Calculated properties

At the r2SCAN meta-GGA level, RbLiCl2 (space group Cmcm) shows a magnetization M of 0.00 μB per atom.
At the r2SCAN+U level, NaPdCrF6 (space group P42nm) shows a magnetization M of 0.11 μB per atom.
At the r2SCAN+U level, CoMn2F6 (space group P2/m) shows a magnetization M of 0.78 μB per atom.
At the r2SCAN meta-GGA level, ScMgNi2H6 (space group Amm2) (remark: the magnetic order is undecided) shows a magnetization M of 0.12 μB per atom.
At the r2SCAN+rVV10 level, Na2CeI6 (space group R-3) shows a magnetization M of 0.00 μB per atom.
According to r2SCAN+U, SrLa3ZnNiO8 (space group Cm) has a magnetization M of 0.00 μB per atom.
At the r2SCAN+rVV10 level, GeTaS3 (space group P21/m) shows a magnetization M of 0.00 μB per atom.
At the r2SCAN meta-GGA level, FeTa2S6 (space group P-3) shows a magnetization M of 0.00 μB per atom.